Simulation summary

loss of OH from Sb(OH)2 to give Sb(OH) in the gas phase | r2SCAN-D4//ωB97X-D3(BJ) (remark: not checked against measurements) | bond dissociation energy at 0 K: 3.33 eV
w-AlN, B_Al–B_Al complex, in its lowest form at each charge | DD-r2SCAN (remark: the pair may not be bound; not checked against measurements) | relaxation volume (charge 0): -19.9 Å³ | slope of the formation energy with tensile biaxial strain in the (001) plane (charge 0): 419 meV/% | slope of the formation energy with tensile strain under uniaxial stress along [100] (charge 0, minimum over orientations): 147 meV/% | slope of the formation energy with tensile strain under uniaxial stress along [100] (charge 0, maximum over orientations): 150 meV/%
fcc Al(111)/C/fcc Al(111) junction with 8 C atoms per nm², listed from the bottom up, close-packed rows parallel, the two leads aligned | LAK + Landauer transport (remark: the same calculation in r2SCAN missed its lab check on sharp joins of pure metals; an idealized interface) | specific resistance: 0.621 fΩ m² | mean electron reflection probability: 46.0 % | Landauer conductance per area: 0.7410 ×10¹⁵ S/m²
a-Si3N4 surface bearing 4.3 NH2 groups and 4.3 NH groups per nm², (benzene)(1,3-cyclohexadiene)ruthenium adsorbed on a full inhibitor layer of acetic acid (bound by AcOH + NH2* → C2H3O2* + NH3; 4.3 per nm²), less one molecule per cell,, 1.16 nm² cell | transition-state theory on r2SCAN+rVV10 (remark: not checked against measurements; one patch of a glass that a learned potential made; the slab has a lower form; with estimated vibrations) | Arrhenius activation energy of molecular desorption (250 °C): 0.76 eV | log10 of the prefactor of molecular desorption in s⁻¹ (250 °C): 17.9 | log10 of the rate constant of molecular desorption in s⁻¹ (150 °C): 8.9 | log10 of the rate constant of molecular desorption in s⁻¹ (250 °C): 10.6 | log10 of the rate constant of molecular desorption in s⁻¹ (350 °C): 11.8
lithium–chlorine neutral-atom pair in isolation, lowest electronic state found, positive if the Cl end is positive | scalar-relativistic r2SCAN | dipole moment (0.25 Å apart): -1.57 D | dipole moment (0.3 Å apart): -1.00 D | dipole moment (0.35 Å apart): -0.49 D | dipole moment (0.4 Å apart): -0.06 D | dipole moment (0.45 Å apart): 0.28 D | dipole moment (0.5 Å apart): 0.55 D
rutile SnO2 (space group P42/mnm), W on Sn's site, charge +2 | r2SCAN (remark: such values missed their lab check) | initial-state O 1s binding-energy shift from the perfect crystal (mean over 4 atoms 1.9 Å from the defect's centre): 1.52 eV | initial-state O 1s binding-energy shift from the perfect crystal (mean over 2 atoms 2.0 Å from the defect's centre): 1.33 eV | initial-state O 1s binding-energy shift from the perfect crystal (mean over 4 atoms 3.6 Å from the defect's centre): 0.61 eV
electron-induced cleavage of a free GeH(CF3) molecule into neutral GeH, the CF3⁺ fragment ion and 2 outgoing electrons | B2GP-PLYP-D3(BJ)//ωB97X-D3(BJ) (remark: not checked against measurements) | thermochemical threshold energy at 0 K: 11.72 eV
an extra W atom in amorphous Ti47N33O20, relaxed from the largest voids, mean over sites | PBEsol on r2SCAN geometries (remark: the same calculation in r2SCAN missed its lab check; a learned potential made the glass; single hops understate the barrier to diffusion) | barrier of the easiest single hop: 1.55 eV | solution energy at the easiest hop's saddle (against bulk W): 3.45 eV
Al(CH3CH(CH2)CH3)(acac) adsorbed on Al/Ni-terminated NiAl(110), acac: acetylacetonate | RPBE//rev-vdW-DF2 (remark: the same calculation in rev-vdW-DF2 missed its lab check) | formation energy (against Al(s), CH4(g), H2O(g) and H2(g)): 7.60 eV
gas-phase electron-impact dissociative ionization e + NbO(OH) → NbO⁺ + OH + 2e | PBE0-D3(BJ)//ωB97X-D3(BJ) (remark: not checked against measurements) | thermochemical threshold energy at 0 K: 11.76 eV
TiN(111) covered by 2/3 ML O + 1/3 ML OH, both on the N sites that continue the bulk lattice, F atom (bonded to Mo, and to Ti of the surface; accepting an H bond from O; one of 3 alike) of intact adsorbed MoF6, coverage 1.08 per nm² | PBEsol ΔSCF on r2SCAN+rVV10 geometries (remark: its lab check passed, but had no case like this; an idealized termination; may be in another magnetic state; a bond of the surface opens) | core-level F 1s binding energy (from the Fermi level, calibrated to one measured line): 684.77 eV
amorphous In-Ga-Zn oxide (In:Ga:Zn = 2:1:2), O atom (bonded to 1 In and 3 Zn; 2.98 Å from the defect) at an O vacancy (charge 0; the missing O was bonded to 1 In, 1 Ga and 1 Zn; nearest metals Ga at 1.6 Å, Zn at 1.6 Å, In at 2.0 Å, In at 3.5 Å and Ga at 3.6 Å) | LAK on r2SCAN geometries (remark: such values missed their lab check; a learned potential made the glass; the sign means little, as η is near 1) | quadrupole coupling C_Q of ¹⁷O: -3.39 MHz
cleavage of the TiHF–F bond in gas-phase TiHF2 | ωB97M-V//ωB97X-D3(BJ) (remark: not checked against measurements) | bond dissociation energy at 0 K: 6.33 eV
loss of CF3 from SnH2(CF3) to give SnH2 in the gas phase | B2GP-PLYP-D3(BJ)//ωB97X-D3(BJ) (remark: not checked against measurements) | bond dissociation energy at 0 K: 1.60 eV
Pca2_1 HfO2 (010) slab in vacuum (3 cation layers), polar axis c, bare | r2SCAN+rVV10 (remark: not checked against measurements) | energy of the crystal that it was cut from relative to the bulk monoclinic (P21/c) phase: 44.8 meV per cation
amorphous In-Ga oxide (In:Ga = 1:5), O atom (neighbours Ga at 1.83 Å (which has 4 O), Ga at 1.85 Å (4 O), In at 2.18 Å (5 O); 3.12 Å from the defect) at an O vacancy (charge +1; the missing O was bonded to 1 In and 2 Ga; nearest metals Ga at 2.1 Å, In at 2.1 Å, Ga at 2.6 Å, Ga at 2.9 Å and Ga at 3.4 Å) | LAK on r2SCAN geometries (remark: a learned potential made the glass; it may ionize in a larger cell; this form is never the stable one in HSE06) | net s spin on the atom (in its PAW sphere): 0.007 electrons | net p spin on the atom (in its PAW sphere): 0.016 electrons
elementary step CHNH2* → CHNH* + H* at the Al/Sc-terminated (111) surface of Al3Sc | RPBE//rev-vdW-DF2 (remark: not checked against measurements) | reaction energy (each species adsorbed separately): -0.09 eV
gas-phase reaction WCl5(OH) → WCl4(OH) + Cl | a collision-limit estimate on CCSD(T)//PBE0-D3(BJ) (remark: not checked against measurements) | log10 of an upper bound on the high-pressure rate constant in s⁻¹ (200 °C): -4.6 | log10 of an upper bound on the high-pressure rate constant in s⁻¹ (300 °C): -0.8 | log10 of an upper bound on the high-pressure rate constant in s⁻¹ (400 °C): 1.8
sapphire (Al2O3), Ge_Al defect, charge -3, Ge relaxed off the site, no free-carrier scattering, averaged over directions | HSE06 (partly with r2SCAN force constants) + T-matrix and Boltzmann transport (remark: the same calculation in r2SCAN missed its lab check on dopants that give free carriers; the defect's scattering is probably a little low; may not be converged in the phonon mesh) | lattice thermal conductivity at 300 K (1e17 defects/cm³): 37.3 W/(m K) | lattice thermal conductivity at 300 K (1e18 defects/cm³): 36.8 W/(m K) | lattice thermal conductivity at 300 K (1e19 defects/cm³): 33.6 W/(m K) | lattice thermal conductivity at 300 K (1e20 defects/cm³): 21.7 W/(m K) | lattice thermal conductivity at 300 K (1e21 defects/cm³): 8.89 W/(m K)
the reaction Co(CO)3(NO)(g) + 2 SiH3N(CH3)2(g) → CoSi2(s) + 2 CH3NCH2(g) + 3 CO(g) + 4 H2(g) + NO(g) | rev-vdW-DF2 (remark: this method missed its lab check, putting depositions too far uphill) | electronic reaction energy: 5.04 eV | reaction free energy with each gas at 1 bar (200 °C): 0.13 eV | reaction free energy with each gas at 1 bar (300 °C): -0.75 eV | reaction free energy with each gas at 1 bar (400 °C): -1.64 eV
amorphous indium gallium zinc oxide (In:Ga:Zn = 3:2:1 in atomic ratio) with interstitial hydrogen, mean over 8 sites with 2 In + 1 Ga around the hydroxyl's O | HSE06 (remark: a learned potential made the glass; not checked against measurements) | lowest single-hop barrier (charge +1, the proton moves to another O): 0.72 eV
SiO2 on the polar faces of 4H-SiC, O atom (bonded to 1 C at 1.45 Å and 1 Si at 1.68 Å with an angle of 120°; 4.1 Å from the defect's centre; 0.5 Å into the amorphous SiO2 from the interface at the C face (000-1) of 4H-SiC) at an O vacancy (charge -1; spin moment 1 μB; 1.7 Å into the amorphous SiO2 from the interface at the C face (000-1) of 4H-SiC) in a stack | r2SCAN ΔSCF on HSE06 geometries (remark: atoms' shifts narrowly missed their lab check; one small model of the interface; the mean of any spin-split line) | core-level O 1s binding-energy shift (relative to the same atom without the defect): -0.29 eV
orthorhombic antipolar HfO2 (space group No. 61, Pbca) containing calcium on 3.12% of its cation sites and charge-balancing oxygen vacancies on 1.56% of its O sites, clamped to the polar phase's (001) plane at -2% biaxial strain, in its own lowest orientation, one quasi-random Hf31CaO63 cell | r2SCAN+rVV10 (remark: not checked against measurements) | shortest edge of the pseudocubic cell: 4.921 Å | middle edge of the pseudocubic cell: 5.131 Å | longest edge of the pseudocubic cell: 5.237 Å
gaseous SiCl3(OPh)⁺, doublet, cation of: trichloro(phenoxy)silane | ωB97X-D3(BJ) | shortest Si-Cl distance (center to ligand): 1.984 Å | longest Si-Cl distance (center to ligand): 2.000 Å | Si-O distance: 1.708 Å | smallest Cl-Si-Cl angle: 112 degrees | largest Cl-Si-Cl angle: 113 degrees | smallest Cl-Si-O angle: 104 degrees